We ran PET-OMAD-S (machine-learned potential) on Sc4SbS2 in Cmcm (-4.5% equibiaxial strain in (001)) and found that its volume is 18.9 A^3/atom. We ran DFT (r2SCAN) on Ag3Sn4 in R-3m (lattice fixed to that of Ag3Al4) and found that its computed bandgap energy is 0.00 eV.